compound & symmetry & system & method & remark & result \\
\hline
baddeleyite-type HfO2 & - & chromium replacing hafnium (CrHf), charge +1, spin 1/2, about C1 symmetry, nucleus: O with 1 Cr at 1.83 Å and 2 Hf at 2.10 to 2.12 Å, 1.83 Å from the atom with the most spin & DD-PBE0 on HSE06 geometries & - & ¹⁷O isotropic hyperfine coupling constant 4.16 MHz; anisotropic part b of the ¹⁷O hyperfine interaction (A∥ = a_iso + 2b) -6.14 MHz; ¹⁷O nuclear quadrupole coupling e²Qq/h -4.07 MHz; Voronoi spin population of the atom -0.019 electrons \\
α-quartz GeO2 & P3_121 & oxygen vacancy (VO), charge +1, spin 1/2, about C1 symmetry, nucleus: O with 2 Ge at 1.74 to 1.75 Å, 3.33 Å from the atom with the most spin & HSE & this charge is never the stable one & ¹⁷O isotropic hyperfine coupling constant -7.01 MHz; anisotropic part b of the ¹⁷O hyperfine interaction (A∥ = a_iso + 2b) -0.87 MHz; ¹⁷O nuclear quadrupole coupling e²Qq/h -7.51 MHz; EFG asymmetry (Vxx − Vyy)/Vzz 0.62; Voronoi spin population of the atom 0.013 electrons; local s-channel spin population (PAW-sphere projection) 0.001 electrons \\
alpha-Al2O3 & - & vacancy–fluorine defect pair (VAl–FO), charge -1, spin 1/2, about C1 symmetry, nucleus: O with 4 Al at 1.86 to 2.08 Å, 2.3 Å from the atom with the most spin & DD-PBE0 on HSE06 geometries & - & ¹⁷O isotropic hyperfine coupling constant -34.1 MHz; anisotropic part b of the ¹⁷O hyperfine interaction (A∥ = a_iso + 2b) -20.0 MHz; ¹⁷O nuclear quadrupole coupling e²Qq/h 3.20 MHz; Voronoi spin population of the atom 0.113 electrons \\
α-quartz O2Si & - & vacancy–vacancy defect pair (VSi–VO), charge +1, spin 1/2, about C1 symmetry, nucleus: O with 1 O at 1.32 Å and 1 Si at 1.89 Å, 1.32 Å from the atom with the most spin & PBEsol on HSE06 geometries & this charge is never the stable one & ¹⁷O isotropic hyperfine coupling constant -23.4 MHz; anisotropic part b of the ¹⁷O hyperfine interaction (A∥ = a_iso + 2b) -67.6 MHz; ¹⁷O nuclear quadrupole coupling e²Qq/h -14.3 MHz; Voronoi spin population of the atom 0.392 electrons \\